Relaxed structures from a DFT study of an O vacancy near the interface of orthorhombic HfO2(100) on amorphous SiO2

They can include metastable forms and reference structures, such as a clean host or a free molecule. Learned potentials proposed many of the starting structures, and made any amorphous part.

A reaction's end (H2Hf50O174Si37), relaxed in r2SCAN:
263
Lattice="11.2608 0 0 0.0512 11.2991 0 0 0 25.829" pbc="T T T"
O 9.642 8.015 0.021
O 11.167 10.253 0.026
O 2.871 6.044 0.117
O 6.688 1.132 0.154
O 4.929 7.668 0.201
O 9.261 1.932 0.262
O 0.356 6.815 0.305
O 7.238 8.869 0.28
O 4.841 4.164 0.409
O 2.457 10.955 0.374
Hf 2.403 1.877 0.922
Hf 9.074 4.14 0.92
Hf 1.096 5 0.947
Hf 3.554 9.327 1.069
Hf 11.256 8.612 1.189
Hf 6.805 10.728 1.231
Hf 5.878 2.822 1.341
Hf 4.611 5.902 1.266
Hf 10.418 0.649 1.414
Hf 8.198 7.406 1.409
O 8.754 10.736 1.734
O 4.22 1.62 1.761
O 10.868 3.704 1.817
O 6.549 6.208 1.858
O 1.864 8.451 1.875
O 0.952 1.119 2.424
O 7.675 3.348 2.401
O 2.022 3.422 2.411
O 5.323 10.077 2.372
O 3.202 5.594 2.629
O 8.862 5.613 2.562
O 4.16 7.903 2.631
O 9.9 7.929 2.555
O 6.462 1.043 2.716
O 10.996 10.227 2.661
O 0.721 6.134 2.928
O 5.292 4.021 3.025
O 7.489 8.645 3.001
O 3.023 10.694 3.008
O 9.768 1.645 3.099
Hf 4.596 0.539 3.585
Hf 0.267 2.868 3.589
Hf 7.037 5.123 3.626
Hf 2.424 7.329 3.599
Hf 9.245 9.689 3.702
Hf 5.639 8.584 3.947
Hf 7.921 1.838 4
Hf 3.423 4.088 3.995
Hf 10.27 6.306 4.004
Hf 1.266 10.867 3.959
O 3.483 1.99 4.438
O 10.301 4.242 4.5
O 5.802 6.521 4.465
O 1.246 8.773 4.482
O 8.068 11.081 4.512
O 0.511 1.314 4.998
O 7.272 3.586 5.037
O 9.531 8.106 5.042
O 5.051 10.344 4.996
O 2.743 5.833 5.093
O 1.671 3.566 5.196
O 8.438 5.834 5.189
O 3.924 8.079 5.227
O 10.678 10.368 5.238
O 6.153 1.323 5.293
O 9.125 2.045 5.747
O 4.651 4.271 5.71
O 0.175 6.533 5.715
O 6.915 8.813 5.68
O 2.459 11.069 5.703
Hf 0.077 8.627 6.245
Hf 2.3 1.824 6.251
Hf 9.074 4.099 6.269
Hf 4.561 6.35 6.253
Hf 6.83 10.883 6.256
Hf 10.327 0.657 6.588
Hf 5.84 2.897 6.638
Hf 1.364 5.139 6.637
Hf 8.09 7.426 6.574
Hf 3.643 9.668 6.588
O 10.901 3.977 7.148
O 6.402 6.221 7.093
O 1.917 8.541 7.113
O 8.646 10.804 7.145
O 4.118 1.752 7.162
O 0.839 1.155 7.566
O 9.873 7.952 7.619
O 5.401 10.227 7.623
O 7.618 3.449 7.692
O 3.153 5.663 7.667
O 8.753 5.688 7.811
O 4.273 7.966 7.827
O 11.005 10.196 7.793
O 6.513 1.175 7.928
O 1.994 3.398 7.896
O 0.773 6.255 8.334
O 7.507 8.546 8.323
O 9.748 1.753 8.413
O 5.247 3.955 8.41
O 3.076 10.794 8.357
Hf 2.508 7.427 8.85
Hf 4.738 0.664 8.921
Hf 0.193 2.898 8.919
Hf 6.931 5.219 8.883
Hf 9.198 9.725 8.851
Hf 1.229 10.806 9.121
Hf 10.176 6.421 9.159
Hf 7.91 1.942 9.318
Hf 3.42 4.05 9.319
Hf 5.686 8.693 9.266
O 1.213 8.75 9.634
O 5.68 6.593 9.662
O 10.273 4.346 9.801
O 8.231 11.231 9.923
O 3.524 1.972 9.953
O 0.644 1.242 10.077
O 2.727 5.842 10.227
O 9.566 8.163 10.207
O 5.15 10.455 10.213
O 10.671 10.369 10.33
O 7.281 3.724 10.38
O 8.386 5.973 10.379
O 3.872 8.195 10.506
O 6.159 1.474 10.572
O 1.602 3.558 10.584
O 6.972 8.929 10.945
O 4.632 4.309 11.029
O 11.266 6.564 10.995
O 9.113 2.216 11.139
O 2.26 10.828 11.1
Hf 4.452 6.408 11.409
Hf 0.132 8.661 11.408
Hf 2.189 1.568 11.474
Hf 9.019 4.281 11.476
Hf 6.721 10.943 11.621
Hf 9.966 0.431 11.657
Hf 1.248 5.287 11.82
Hf 8.213 7.551 11.821
Hf 5.905 3.062 12.064
O 6.365 6.353 12.132
O 1.817 8.226 12.282
Hf 3.34 9.491 12.301
O 10.84 4.003 12.473
O 8.452 11.042 12.548
O 0.31 1.497 12.582
O 3.022 5.825 12.803
O 3.489 1.019 12.922
O 9.885 8.165 12.852
O 10.975 10.304 12.914
O 8.768 5.798 12.984
O 5.185 10.363 13.038
O 6.107 1.275 13.074
O 4.608 7.745 13.138
O 1.946 3.294 13.206
O 7.464 3.797 13.189
Si 0.331 2.898 13.364
Si 6.087 7.218 13.547
O 7.284 8.254 13.527
O 4.58 3.44 13.564
Si 4.812 0.523 13.733
O 0.814 5.853 13.75
Si 10.321 9.262 13.991
Si 7.791 5.138 14.129
O 2.719 9.866 14.176
Si 3.198 3.528 14.348
Si 2.292 6.138 14.297
O 6.453 5.995 14.59
O 11.112 2.735 14.842
O 0.321 8.711 14.822
O 2.916 4.901 15.143
O 9.167 9.567 15.084
O 2.551 7.447 15.185
Si 1.889 8.933 15.188
O 4.796 0.678 15.36
O 2.911 2.375 15.452
O 8.623 4.941 15.499
O 0.381 0.271 15.906
Si 11.073 1.76 16.125
Si 4.153 1.833 16.331
O 9.494 1.606 16.448
O 9.438 7.303 16.433
O 5.149 3.118 16.543
Si 9.153 8.9 16.575
Si 9.371 5.72 16.725
O 1.782 9.538 16.716
O 10.773 4.956 17.004
Si 0.511 10.466 17.119
O 0.558 2.589 17.305
O 7.569 3.046 17.449
O 7.723 9.11 17.36
O 10.388 9.623 17.354
O 3.7 1.377 17.826
Si 8.924 2.272 17.824
Si 6.09 3.542 17.793
Si 10.835 3.673 18.041
O 6.126 5.126 18.182
O 8.674 5.482 18.17
O 0.614 0.077 18.463
O 8.547 1.001 18.746
Si 7.04 8.869 18.836
Si 7.363 5.776 19.05
O 5.581 2.692 19.073
O 5.418 8.881 19.107
Si 4.261 1.791 19.308
O 7.411 7.364 19.282
O 0.221 4.123 19.45
O 0.964 6.707 19.596
O 0.966 9.35 19.832
O 7.618 10.032 19.796
Si 8.543 0.004 20.001
Si 0.355 10.819 19.951
O 4.682 0.445 20.069
O 3.297 2.601 20.343
Si 0.894 5.265 20.34
O 3.14 8.061 20.27
O 10.057 10.717 20.282
Si 1.538 7.993 20.412
O 7.442 5.022 20.479
Si 4.66 8.521 20.515
O 2.402 4.948 20.786
O 0.964 0.436 21.096
O 4.944 4.505 21.089
O 8.099 0.887 21.251
Si 3.482 3.9 21.33
O 5.412 7.337 21.323
Si 4.618 0.024 21.634
O 4.715 9.724 21.594
Si 6.448 4.55 21.675
O 0.056 5.435 21.728
O 0.942 7.892 21.925
O 6.876 3.091 22.177
O 3.257 0.498 22.319
Si 7.193 1.533 22.383
Si 1.681 0.671 22.512
O 5.816 0.691 22.47
H 10.077 4.072 22.497
Si 0.396 6.629 22.79
O 9.778 3.267 22.936
O 3.334 3.696 22.944
O 6.432 5.619 22.904
Si 5.512 6.959 22.895
O 1.361 2.154 23.109
H 10.607 2.831 23.17
O 4.068 6.747 23.579
O 1.244 10.898 23.635
O 10.323 6.815 23.668
O 6.232 8.162 23.74
O 7.996 1.34 23.772
O 1.602 6.281 23.786
Si 2.502 2.88 24.079
Si 2.814 7 24.608
O 3.308 1.771 24.908
O 2.647 8.523 25.123
Si 7.885 1.957 25.225
Si 5.883 8.687 25.214
Si 1.153 11.09 25.222
Si 10.141 6.475 25.257
O 1.864 3.614 25.438
O 10.648 4.835 25.509
O 7.403 3.458 25.592
O 5.208 10.118 25.571
O 0.587 1.264 25.726
O 8.595 5.921 25.792

A reaction's end (H2Hf50O174Si37), relaxed in r2SCAN:
263
Lattice="11.2608 0 0 0.0512 11.2991 0 0 0 25.829" pbc="T T T"
O 11.153 10.218 0.008
O 6.703 1.064 0.123
O 2.899 5.998 0.14
O 4.956 7.633 0.225
O 9.27 1.874 0.266
O 0.381 6.751 0.266
O 7.261 8.844 0.27
O 4.881 4.14 0.391
O 2.444 10.89 0.355
Hf 9.085 4.089 0.925
Hf 2.395 1.823 0.96
Hf 1.112 4.964 0.988
Hf 3.541 9.259 1.047
Hf 11.248 8.555 1.142
Hf 5.876 2.776 1.326
Hf 4.619 5.853 1.291
Hf 6.796 10.683 1.252
Hf 10.418 0.596 1.43
Hf 8.21 7.347 1.354
O 8.747 10.693 1.742
O 4.221 1.59 1.786
O 10.869 3.666 1.838
O 6.569 6.165 1.843
O 1.847 8.4 1.859
O 7.658 3.302 2.393
O 5.304 10.03 2.386
O 0.933 1.068 2.454
O 2.007 3.358 2.46
O 8.864 5.562 2.547
O 9.884 7.885 2.504
O 3.161 5.539 2.619
O 4.143 7.849 2.632
O 6.453 0.997 2.713
O 10.99 10.166 2.652
O 0.698 6.101 2.927
O 5.27 4.008 3.002
O 7.477 8.591 2.98
O 3.002 10.663 3.019
O 9.75 1.602 3.107
Hf 4.578 0.494 3.595
Hf 0.245 2.821 3.613
Hf 7.028 5.083 3.618
Hf 2.406 7.286 3.598
Hf 9.223 9.64 3.684
Hf 5.629 8.538 3.944
Hf 7.903 1.79 4.005
Hf 3.404 4.042 4.003
Hf 10.247 6.264 3.999
Hf 1.244 10.817 3.969
O 3.474 1.946 4.462
O 10.281 4.205 4.511
O 5.782 6.473 4.456
O 1.228 8.726 4.484
O 8.045 11.028 4.512
O 0.485 1.267 5.021
O 7.248 3.541 5.03
O 9.512 8.055 5.02
O 5.027 10.297 5.007
O 2.718 5.788 5.09
O 1.651 3.519 5.217
O 8.412 5.791 5.185
O 3.905 8.034 5.23
O 10.651 10.321 5.24
O 6.133 1.277 5.303
O 4.631 4.23 5.716
O 0.148 6.489 5.717
O 6.896 8.769 5.677
O 2.43 11.025 5.719
O 9.101 2.001 5.751
Hf 0.049 8.582 6.246
Hf 2.27 1.777 6.268
Hf 9.04 4.055 6.273
Hf 4.529 6.306 6.257
Hf 6.797 10.834 6.264
Hf 10.299 0.61 6.598
Hf 5.806 2.849 6.649
Hf 1.331 5.095 6.645
Hf 8.06 7.379 6.574
Hf 3.613 9.62 6.599
O 6.37 6.184 7.097
O 1.886 8.491 7.116
O 8.612 10.766 7.15
O 4.081 1.713 7.182
O 10.866 3.935 7.158
O 0.805 1.115 7.596
O 9.835 7.913 7.614
O 5.366 10.185 7.639
O 7.577 3.408 7.695
O 3.117 5.623 7.669
O 8.721 5.643 7.81
O 4.237 7.922 7.838
O 10.971 10.155 7.801
O 1.953 3.36 7.919
O 6.463 1.136 7.952
O 0.734 6.216 8.341
O 7.468 8.501 8.328
O 9.704 1.716 8.418
O 5.203 3.915 8.422
O 3.034 10.749 8.371
Hf 4.684 0.623 8.946
Hf 0.148 2.857 8.932
Hf 6.888 5.18 8.891
Hf 2.469 7.381 8.86
Hf 9.155 9.689 8.857
Hf 1.185 10.776 9.142
Hf 10.137 6.383 9.162
Hf 7.863 1.897 9.332
Hf 3.382 4.003 9.34
Hf 5.649 8.651 9.278
O 1.177 8.714 9.64
O 5.638 6.551 9.677
O 10.24 4.311 9.814
O 8.174 11.188 9.923
O 3.459 1.926 9.973
O 0.559 1.205 10.123
O 2.681 5.794 10.241
O 9.527 8.121 10.207
O 5.091 10.412 10.241
O 10.622 10.326 10.336
O 7.231 3.684 10.391
O 8.339 5.937 10.366
O 3.833 8.147 10.518
O 6.112 1.436 10.613
O 1.549 3.512 10.613
O 11.219 6.522 11.007
O 6.928 8.899 10.954
O 9.071 2.179 11.136
O 4.59 4.265 11.051
O 2.203 10.805 11.109
Hf 4.404 6.361 11.433
Hf 0.092 8.62 11.414
Hf 2.107 1.554 11.511
Hf 8.972 4.243 11.468
Hf 6.671 10.911 11.65
Hf 9.938 0.405 11.665
Hf 8.171 7.518 11.817
Hf 1.182 5.234 11.851
Hf 5.856 3.028 12.11
O 6.325 6.302 12.146
O 1.782 8.194 12.279
Hf 3.304 9.463 12.269
O 10.755 3.961 12.527
O 8.411 11.027 12.553
O 0.228 1.472 12.664
O 2.958 5.783 12.822
O 3.43 0.998 12.923
O 8.738 5.774 12.948
O 9.83 8.153 12.861
O 10.949 10.274 12.906
O 6.042 1.247 13.129
O 5.127 10.337 13.057
O 1.829 3.284 13.25
O 7.441 3.764 13.215
O 4.577 7.687 13.162
Si 0.215 2.867 13.466
O 7.247 8.218 13.53
O 4.484 3.406 13.575
Si 6.062 7.169 13.563
Si 4.732 0.492 13.76
O 0.747 5.846 13.767
Si 10.28 9.254 13.991
Si 7.81 5.114 14.128
O 2.674 9.847 14.139
Si 2.228 6.115 14.314
Si 3.102 3.494 14.368
O 6.473 5.957 14.613
O 0.277 8.695 14.821
O 10.931 2.738 14.944
O 9.158 9.619 15.1
O 2.824 4.866 15.17
O 2.501 7.434 15.187
Si 1.848 8.926 15.16
O 4.659 0.647 15.39
O 2.727 2.292 15.402
O 8.745 4.963 15.439
O 0.303 0.438 16.067
Si 3.948 1.791 16.332
Si 11.068 1.947 16.361
O 4.838 3.162 16.457
O 9.417 7.369 16.451
Si 9.162 8.971 16.601
Si 9.443 5.77 16.67
O 1.767 9.599 16.654
O 10.925 5.198 16.979
O 9.624 1.858 17.05
O 7.276 2.825 17.08
Si 0.539 10.529 17.153
O 0.757 2.833 17.325
O 7.739 9.196 17.384
O 10.405 9.696 17.383
Si 5.915 3.512 17.599
O 3.541 1.395 17.86
Si 8.349 2.048 18.007
O 6.096 5.075 17.987
O 8.66 5.423 18.039
Si 0.281 4.175 18.094
O 0.855 0.011 18.526
O 7.846 0.583 18.519
O 5.458 2.749 18.948
O 1.513 4.856 18.871
Si 7.313 5.731 18.851
Si 7.08 8.881 18.855
O 7.191 7.3 19.061
H 8.504 2.804 19.236
O 5.512 9.184 19.239
Si 4.14 1.891 19.311
O 10.534 3.694 19.261
H 9.934 4.311 19.685
O 1.709 7.245 19.728
O 7.96 9.706 19.948
Si 8.423 11.254 19.923
O 9.958 0.1 20.02
Si 0.305 11.065 20.002
O 4.608 0.604 20.142
Si 1.617 5.716 20.222
O 7.49 5.067 20.309
O 0.539 9.51 20.291
O 3.233 2.762 20.371
Si 1.691 8.5 20.739
Si 4.792 8.998 20.702
O 3.173 9.153 20.661
O 2.963 5.299 20.991
O 0.975 0.657 21.124
O 7.808 0.795 21.171
O 5.231 4.143 21.238
O 0.44 5.649 21.379
O 5.208 7.572 21.354
Si 3.668 3.933 21.45
Si 6.704 4.597 21.637
Si 4.705 0.328 21.741
O 5.307 10.113 21.774
O 7.495 3.301 22.184
O 1.186 8.007 22.201
O 3.262 0.475 22.395
Si 7.267 1.712 22.357
O 5.694 1.357 22.506
Si 1.691 0.755 22.555
O 6.559 5.795 22.719
Si 0.565 6.587 22.726
Si 5.513 7.032 22.853
O 3.42 3.701 23.04
O 1.413 2.213 23.194
O 10.439 6.622 23.567
O 4.155 6.651 23.625
O 1.207 10.938 23.619
O 8.078 1.361 23.723
O 6.231 8.195 23.741
O 1.689 6.115 23.777
Si 2.566 2.884 24.154
Si 2.859 6.906 24.602
O 3.349 1.746 24.972
O 2.678 8.439 25.095
Si 7.903 1.893 25.219
Si 10.191 6.382 25.184
Si 5.889 8.664 25.229
Si 1.136 11.07 25.213
O 1.918 3.576 25.53
O 10.671 4.748 25.505
O 7.423 3.398 25.572
O 5.205 10.087 25.597
O 0.589 1.232 25.761
O 8.626 5.851 25.751
O 9.671 7.932 25.754

A reaction's end (H2Hf50O174Si37), relaxed in r2SCAN:
263
Lattice="11.2608 0 0 0.0512 11.2991 0 0 0 25.829" pbc="T T T"
O 9.633 8.002 0.021
O 11.153 10.244 0.037
O 2.861 6.035 0.119
O 6.686 1.118 0.151
O 4.922 7.665 0.21
O 9.256 1.94 0.305
O 0.337 6.79 0.313
O 7.23 8.865 0.289
O 4.826 4.153 0.425
O 2.441 10.943 0.384
Hf 2.397 1.862 0.933
Hf 1.087 4.98 0.941
Hf 9.066 4.141 0.955
Hf 3.544 9.319 1.077
Hf 11.247 8.598 1.192
Hf 6.798 10.721 1.244
Hf 4.602 5.898 1.269
Hf 10.415 0.637 1.429
Hf 5.867 2.816 1.359
Hf 8.188 7.401 1.415
O 8.747 10.729 1.746
O 4.214 1.607 1.772
O 10.864 3.713 1.832
O 6.541 6.196 1.866
O 1.854 8.438 1.879
O 0.945 1.111 2.438
O 7.668 3.341 2.423
O 2.016 3.414 2.417
O 5.316 10.07 2.385
O 3.202 5.586 2.639
O 8.853 5.609 2.576
O 4.151 7.897 2.639
O 9.891 7.921 2.559
O 6.457 1.036 2.723
O 10.991 10.214 2.67
O 0.717 6.129 2.938
O 5.286 4.004 3.041
O 7.481 8.637 3.009
O 3.016 10.687 3.017
O 9.765 1.64 3.114
Hf 4.589 0.531 3.596
Hf 0.263 2.862 3.602
Hf 7.027 5.117 3.641
Hf 2.415 7.319 3.605
Hf 9.239 9.68 3.711
Hf 7.916 1.832 4.014
Hf 3.416 4.08 4.005
Hf 10.267 6.299 4.013
Hf 5.63 8.577 3.956
Hf 1.259 10.858 3.97
O 3.475 1.981 4.447
O 10.295 4.236 4.511
O 5.793 6.514 4.474
O 1.24 8.765 4.49
O 8.061 11.073 4.52
O 0.505 1.307 5.01
O 9.526 8.098 5.048
O 5.043 10.337 5.007
O 7.265 3.579 5.052
O 2.735 5.826 5.103
O 1.665 3.559 5.206
O 8.431 5.827 5.199
O 3.918 8.072 5.237
O 10.672 10.361 5.246
O 6.146 1.317 5.302
O 4.643 4.263 5.721
O 0.168 6.526 5.725
O 6.909 8.806 5.687
O 2.451 11.062 5.713
O 9.118 2.038 5.758
Hf 2.294 1.816 6.261
Hf 9.067 4.093 6.28
Hf 4.553 6.343 6.263
Hf 0.072 8.621 6.254
Hf 6.823 10.875 6.266
Hf 10.322 0.65 6.597
Hf 5.834 2.89 6.649
Hf 1.358 5.132 6.648
Hf 8.083 7.419 6.583
Hf 3.637 9.661 6.598
O 6.395 6.214 7.101
O 1.912 8.533 7.121
O 4.111 1.745 7.171
O 10.896 3.97 7.158
O 8.64 10.798 7.152
O 0.833 1.149 7.577
O 9.866 7.945 7.625
O 5.395 10.22 7.633
O 7.612 3.442 7.703
O 3.147 5.656 7.678
O 8.747 5.681 7.819
O 4.267 7.959 7.835
O 11.001 10.189 7.798
O 6.506 1.169 7.937
O 1.987 3.392 7.909
O 0.767 6.25 8.343
O 7.5 8.538 8.331
O 9.743 1.746 8.422
O 5.239 3.948 8.421
O 3.071 10.788 8.367
Hf 4.732 0.658 8.932
Hf 0.187 2.891 8.931
Hf 6.923 5.214 8.893
Hf 2.504 7.42 8.86
Hf 9.191 9.719 8.857
Hf 1.223 10.802 9.129
Hf 10.171 6.415 9.166
Hf 7.903 1.936 9.327
Hf 3.414 4.043 9.333
Hf 5.68 8.687 9.276
O 1.209 8.745 9.64
O 5.672 6.586 9.671
O 10.268 4.341 9.808
O 8.224 11.226 9.928
O 3.518 1.964 9.966
O 0.637 1.236 10.089
O 2.72 5.836 10.238
O 9.561 8.156 10.212
O 5.146 10.451 10.223
O 10.665 10.363 10.331
O 7.274 3.719 10.389
O 8.379 5.968 10.383
O 3.867 8.19 10.515
O 6.154 1.469 10.582
O 1.599 3.55 10.601
O 4.626 4.305 11.04
O 11.261 6.557 11.002
O 6.968 8.926 10.951
O 9.108 2.213 11.143
O 2.254 10.822 11.11
Hf 4.442 6.404 11.421
Hf 0.13 8.655 11.411
Hf 2.182 1.561 11.49
Hf 9.012 4.277 11.482
Hf 6.716 10.939 11.631
Hf 9.964 0.428 11.657
Hf 1.24 5.282 11.834
Hf 8.208 7.548 11.826
Hf 5.897 3.057 12.076
O 6.358 6.352 12.138
O 1.813 8.218 12.288
Hf 3.333 9.487 12.316
O 10.833 3.998 12.481
O 0.303 1.492 12.59
O 8.451 11.039 12.55
O 3.015 5.818 12.816
O 3.482 1.007 12.938
O 9.88 8.165 12.852
O 10.981 10.3 12.905
O 8.761 5.796 12.984
O 5.182 10.357 13.049
O 6.101 1.27 13.084
O 4.601 7.742 13.149
O 1.932 3.281 13.237
O 7.457 3.794 13.196
Si 0.314 2.89 13.379
O 7.279 8.25 13.534
O 4.568 3.43 13.573
Si 6.082 7.217 13.554
Si 4.809 0.516 13.747
O 0.807 5.846 13.763
Si 10.319 9.267 13.984
Si 7.786 5.138 14.132
O 2.711 9.858 14.191
Si 2.284 6.13 14.312
Si 3.191 3.518 14.37
O 6.447 5.991 14.595
O 11.055 2.718 14.843
O 0.31 8.71 14.824
O 9.162 9.596 15.063
O 2.91 4.894 15.158
O 2.539 7.441 15.199
Si 1.876 8.927 15.201
O 4.8 0.671 15.374
O 2.919 2.368 15.482
O 8.629 4.95 15.494
O 0.376 0.276 15.908
Si 11.063 1.761 16.142
Si 4.169 1.828 16.353
O 9.432 7.327 16.399
O 9.501 1.591 16.524
O 5.165 3.115 16.544
Si 9.132 8.921 16.548
Si 9.379 5.746 16.706
O 1.757 9.533 16.727
O 10.789 4.995 16.98
Si 0.491 10.47 17.123
O 0.574 2.617 17.287
O 7.682 9.115 17.297
O 10.353 9.648 17.349
O 7.593 3.099 17.442
Si 6.105 3.567 17.785
O 3.741 1.371 17.857
Si 8.941 2.335 17.866
Si 10.875 3.721 18.026
O 6.128 5.155 18.16
O 8.686 5.524 18.153
O 0.604 0.091 18.459
O 8.519 1.131 18.849
Si 7.031 8.9 18.791
Si 7.365 5.813 19.02
O 5.602 2.732 19.076
O 5.419 8.937 19.115
O 7.392 7.398 19.247
Si 4.302 1.81 19.335
O 0.314 4.196 19.399
O 1.103 6.756 19.612
O 7.671 10.047 19.713
O 0.856 9.345 19.824
Si 8.525 0.043 20.022
Si 0.339 10.849 19.953
O 4.758 0.495 20.129
Si 0.967 5.311 20.333
O 10.052 10.819 20.322
O 3.321 2.605 20.367
O 3.141 8.31 20.38
O 7.455 5.078 20.457
Si 1.551 8.072 20.453
Si 4.709 8.62 20.558
O 2.449 4.962 20.834
O 1.012 0.423 21.089
O 4.978 4.492 21.115
O 7.96 0.761 21.317
O 5.376 7.357 21.323
Si 3.515 3.896 21.362
O 4.946 9.797 21.647
Si 4.686 0.086 21.701
Si 6.489 4.592 21.666
O 0.071 5.476 21.685
H 10.055 3.838 21.818
O 9.954 2.89 21.955
O 0.934 7.928 21.954
O 6.999 3.161 22.164
O 3.265 0.413 22.343
Si 7.205 1.595 22.422
H 10.752 2.658 22.446
Si 1.699 0.641 22.518
O 5.757 0.887 22.596
Si 0.389 6.64 22.785
O 6.454 5.66 22.894
Si 5.503 6.977 22.894
O 3.364 3.682 22.973
O 1.39 2.134 23.099
O 4.067 6.741 23.587
O 1.224 10.889 23.644
O 10.313 6.798 23.667
O 6.221 8.174 23.748
O 8.067 1.437 23.784
O 1.593 6.279 23.783
Si 2.51 2.861 24.088
Si 2.806 6.992 24.61
O 3.304 1.75 24.924
O 2.638 8.513 25.129
Si 5.873 8.687 25.224
Si 1.137 11.082 25.23
Si 7.886 1.961 25.263
Si 10.129 6.457 25.256
O 1.861 3.598 25.441
O 10.627 4.807 25.494
O 7.395 3.46 25.626
O 5.198 10.117 25.587
O 0.576 1.255 25.74
O 8.586 5.911 25.805
